Compound & Space group & System & Method & Remark & Result \\
\hline
amorphous InGaZnO4 cooled from the melt at 3 K/ps & - & O atom (bonded to 1 In and 2 Ga; 2.91 Å from the defect) at interstitial H (charge -1; as H on metal; nearest metals Zn at 1.6 Å, Zn at 1.8 Å, Ga at 2.8 Å, Ga at 3.0 Å and In at 3.1 Å) & HSE06 on r2SCAN geometries & such values missed their lab check; a learned potential made the glass; usually not the lowest form at this charge & ¹⁷O NMR quadrupolar coupling parameter C_Q 4.14 MHz \\
reaction B2* → 2 B* on Al-terminated RuAl(100) & - & - & harmonic transition-state theory on optB88-vdW//rev-vdW-DF2 & the same calculation in rev-vdW-DF2 missed its lab check on barriers; the saddle has no imaginary mode on a rigid slab & log₁₀ of the forward rate constant kf (s⁻¹) at 200 °C -0.6; log₁₀ of the forward rate constant kf (s⁻¹) at 300 °C 1.9; log₁₀ of the forward rate constant kf (s⁻¹) at 400 °C 3.6 \\
gas-phase reaction Zr(NMe2)4 → ZrH(NMe2)3 + MeN=CH2 & - & - & CCSD(T)//PBE0-D3(BJ) & not checked against measurements; the saddle lies below the separated products & HTS − H_reactants at 298 K, single step 165.2 kJ/mol \\
2×1-reconstructed Si(100) with both atoms of each dimer terminated by one H apiece & - & full inhibitor layer of butanal (bound by butanal + H* → C4H9O*), 1.18 nm² supercell, coverage of 6.8 molecules/nm² & optB88-vdW//r2SCAN+rVV10 & r2SCAN+rVV10 missed its lab check on layers' densities and losses; this layer may not form & mean reaction energy per molecule -1.89 eV; reaction energy for re-adsorption of the most weakly bound molecule -1.80 eV \\
wurtzite-structure GaN containing 12.5 at.% strontium and 12.5 at.% titanium relative to total cations & - & cell relaxed to zero stress, single Ga36Sr6Ti6N48 SQS, lowest-energy polarization inversion path found with no imposed uniformity, 48 f.u. & HSE06 on r2SCAN+rVV10 geometries & not checked against measurements & polarisation switching barrier 76.4 meV per formula unit \\
clean (100) surface of TiN & - & surface Ti atom (bonded to 5 N, and to O of the adsorbate; 0.2 Å above the adsorbate-free surface's top heavy atom) beside the adsorbed product of the step MoO2Cl2 → MoO2Cl* + Cl*, areal coverage of 0.86 per square nanometer & RPBE ΔSCF on r2SCAN+rVV10 geometries & its lab check passed, but had no case like this; the product may have lower forms & ΔEB(Ti 2p3/2) relative to the substrate line 0.55 eV \\
bare Ru(0001) surface & - & HfI4 adsorbed on a full inhibitor layer of butanal (bound by butanal → C4H7O* + ½ H2; 3.8 per nm²), 1.57 nm² surface unit cell & optB88-vdW//r2SCAN+rVV10 & not checked against measurements; it binds more strongly between the inhibitors & E_ads of the molecule (negative = bound) -0.75 eV \\
aluminum nitride & - & Si-on-Al substitution, total magnetic moment 1 μB for q = 0 and 0 μB for q = -1 & HSE & one charge is never the lowest (negative U); such barriers missed their lab check, and real ones can be far lower & ΔEb for electron capture, q = 0 (classical, from potential energy curves along the configuration coordinate) 0.34 eV \\
reaction NH2NH* → NH2* + NH* on β-Mo2N(001) & - & - & non-spin-polarized r2SCAN+rVV10//rev-vdW-DF2 & the same calculation in rev-vdW-DF2 missed its lab check; these minima needn't be the lowest & ETS − E_min, with min the local minimum just before the transition state 0.666 eV; reverse barrier from the local minimum just after the transition state 1.849 eV \\
gas-phase dissociation ZrCpBr⁺ → ZrCp⁺ + Br & - & - & ωB97M-V//ωB97X-D3(BJ) & not checked against measurements & ΔE of dissociation at 0 K 4.03 eV \\
amorphous In-Ga-Zn-O (In:Ga:Zn = 3:1:2) & - & H atom (of a hydroxyl; nearest O at 0.988 and 1.65 Å; its O has Ga at 1.92 Å (which has 5 O), Zn at 1.94 Å (5 O)) at an O vacancy holding two H (charge +2; as one H on metal and a hydroxyl; the missing O was bonded to 2 In and 1 Ga; nearest metals In at 2.1 Å, In at 2.4 Å, Ga at 2.4 Å, Ga at 3.2 Å and Zn at 3.5 Å) & HSE06 on r2SCAN geometries & such values missed their lab check, which had only other elements; a learned potential made the glass & ²H C_Q 0.215 MHz; electric field gradient asymmetry parameter 0.03 \\
nitrided SiO2 on Si0.75Ge0.25(110) strained to Si & - & Ge atom (bonded to 4 Si at 2.35 to 2.39 Å; 2.7 Å into the Si0.75Ge0.25 from the interface) in a stack & r2SCAN ΔSCF on HSE06 geometries & atoms' shifts narrowly missed their lab check; one small model of the interface & Ge 2p XPS peak shift toward higher binding energy from the average position inside the Si0.75Ge0.25 -0.06 eV \\
*CCN → *C2 + *N on Al3Ti(110) (Al-terminated) & - & - & r2SCAN+rVV10//rev-vdW-DF2 & not checked against measurements & ΔE of reaction with adsorbates at infinite separation 0.31 eV \\
monoclinic zirconia & No. 14 & Mo-on-Zr substitution, total magnetic moment 1 μB for q = +1 and 2 μB for q = 0 & r²SCAN & the host also self-traps holes; such energies were too low in their lab check & photon energy of vertical emission on hole capture at charge 0, if radiative 1.23 eV; vertical photoionisation energy for hole release from charge state +1 3.04 eV \\
amorphous In-Ga-Zn-O (In:Ga:Zn = 1:1:4) & - & O atom (bonded to 2 In and 1 Zn; 3.92 Å from the defect) at interstitial H (charge +1; as a hydroxyl; nearest metals Zn at 2.3 Å, Zn at 2.4 Å, Zn at 2.5 Å, Zn at 2.6 Å and In at 2.7 Å) & LAK on r2SCAN geometries & such values missed their lab check; a learned potential made the glass & ¹⁷O NMR quadrupolar coupling parameter C_Q 5.51 MHz \\
elementary step cyclo[CCHCH(O)CHCHCH]* + O* -> cyclo[CCCH(O)CHCHCH]* + OH* on the Ir(211) surface & - & - & optB88-vdW//rev-vdW-DF2 & the same calculation in rev-vdW-DF2 missed its lab check & Ea relative to separately adsorbed reactants 1.59 eV \\
titanium monosilicide & No. 62 & Cu-on-Si substitution & PBEsol + defect scattering theory & not checked against measurements; only the initial slope, as a whole at.% may add far less; may not be converged with the cell's size & isotropic average of the dilute-limit defect resistivity per at.% 53.9 μΩ cm per at.% \\
bare Mo(110) surface & - & H2 adsorbed on a full inhibitor layer of methanethiol (bound by MeSH → CH3S* + ½ H2; 7.8 per nm²), 1.54 nm² surface unit cell, gas-phase pressure of 10 Pa & transition-state theory on rev-vdW-DF2//r2SCAN+rVV10 & r2SCAN+rVV10 missed its lab check on layers' densities and losses & log10(equilibrium coverage) of the molecularly adsorbed species at 250 °C, as a fraction of sites and with reactions neglected -6.7 \\
gas-phase reaction Ru(chd)(CO)3 → Ru(chd)(CO)2 + CO & - & chd: 1,3-cyclohexadiene & CCSD(T)//PBE0-D3(BJ) & - & enthalpy of bond dissociation at 298 K 161.9 kJ/mol \\
aqueous [Ti(PO4)(OH)3(H2O)]²⁻ & - & octahedral, singlet, ligand bound by 2 phosphoryl O; ligand, in any protonation state: phosphate & ωB97M-V/SMD//B3LYP-D4 with 12 explicit outer waters & - & total IAO charge on the outer water molecules -0.40 e \\
tetragonal (P42/nmc) ZrO2 with uncompensated vacancies on 4.69% of the O sites & - & stress-free, Zr32O61 cell & r2SCAN+rVV10 & - & volume per cation 33.36 Å³ \\
monoclinic hafnium oxide & No. 14 & Ba-on-Hf substitution, total magnetic moment 1 μB for q = -1 and 0 μB for q = -2 & DD-r2SCAN & one charge is never the lowest (negative U); the host also self-traps holes; such values missed their lab check & full width at half maximum of the emission band at 0 K for hole capture at charge -2 0.44 eV \\
corundum (alumina) & - & H-on-O substitution, orientationally averaged, 1×10²⁰ cm⁻³ defects in the -1 charge state, H displaced on relaxation into an interstitial–vacancy-like pair, without phonon–carrier scattering & PBEsol (partly with r2SCAN force constants) + T-matrix and Boltzmann transport & the same calculation in r2SCAN missed its lab check on dopants that give free carriers; the defect's scattering is probably a little low & κph at T = 200 K 45.5 W/(m·K); κph at T = 400 K 20.8 W/(m·K); κph at T = 600 K 14.1 W/(m·K) \\
bare NiAl(110) & - & reaction Mo(CO)6 → Mo(CO)5* + CO*, 0.92 nm² cell, gas at 10 Pa & transition-state theory on r2SCAN+rVV10 & this method missed its lab check on sticking probabilities & Ea(from adsorbed state, 250 °C) in the Arrhenius rate law 0.02 eV; log₁₀ of the Arrhenius prefactor for the surface reaction starting from the adsorbed state, in s⁻¹, at 250 °C 12.8; log10 of the rate constant from the adsorbed state in s⁻¹ at 250 °C 12.5; base-10 logarithm of the reverse rate coefficient in s⁻¹ at 250 °C 2.5; log10(r_fwd / s⁻¹) per site at 250 °C, reverse reaction neglected 4.1 \\